First-principles data

PBEsol run on MgZn3S4 in Pm finished: cell volume per atom = 20.0 Å^3/atom
PBEsol run on Cs2Au2Br5I in Fmm2, no. 42 finished: computed lowest direct bandgap = 0.623 eV
r2SCAN run on ordered Ge0.5Si0.5O2 in P21/c, no. 14, +2.25% strain applied along the [001] axis finished: computed Eg = 3.80 eV
PBEsol run on ZnWO4 in F-43m, on the lattice of ZnTeO4 finished: Hill-averaged Poisson ratio = 0.409, longitudinal sound velocity vl (polycrystalline) = 4.863 km s⁻¹, polycrystalline transverse sound velocity = 1.909 km s⁻¹, θD from the mean sound velocity = 216.7 K
B3LYP run on Mo2S3Te in P3m1, +0.75% uniaxial strain along [0001] finished: computed lowest direct bandgap = 1.768 eV
PBEsol run on TaW4N5 in R-3m, at 8 GPa finished: density of states within about 0.2 eV of the Fermi energy = 0.636 states/eV per atom
LDA run on willemite-II Si3N4 finished: lowest optical phonon frequency at Γ (imaginary shown as negative) = 272.4 cm-1
SevenNet-l3i5 (machine-learned potential) run on KLaZr2O6 in Pmm2, no. 25 finished: bulk modulus K = 132 GPa
HSE06 run on CuSbBr4 in P2/m, no. 10, under 1 GPa pressure (remark: doubtful: the step to a band edge, which was taken from another method's bands, may not hold here) finished: computed Eg = 1.72 eV
PBE run on In2AlAs3 in Cc, no. 9 finished: formation energy = -0.32 eV per atom
CHGNet 0.3.0 (machine-learned potential) run on PtNiGeSi in Pmn21, no. 31, -1.6% strain applied along the [001] axis finished: cell volume per atom = 14.5 Å^3/atom
PBEsol run on ordered MnS0.5Se0.5 in P3m1, no. 156 (remark: not the ground state) finished: magnetic moment = 2.45 μB per atom
r2SCAN run on LiNiF4 in Cmmm, no. 65 (remark: doubtful: it includes the strain energy of another functional's geometry) finished: formation energy = -2.38 eV per atom
PBEsol run on Pt5CoAl6 in Cmmm finished: magnetic moment = 0.06 μB per atom
optB88-vdW run on In4P3Cl3 in P-1, no. 2 finished: density of states within about 0.2 eV of the Fermi energy = 0.359 states/eV per atom
LDA run on cubic BaZrO3 in Pm-3m, no. 221, under 4 GPa pressure finished: lowest optical phonon frequency at Γ (imaginary shown as negative) = 114.8 cm-1